Simulation summary

Within PBEsol, Hf substituting for Ti in A15 Ti3Ir [Pm-3n] (16.7% Hf) is found to have a mean distance from the doped site to its 14 nearest neighbours of 2.919 Å and a change in volume per atom of 4.045 %.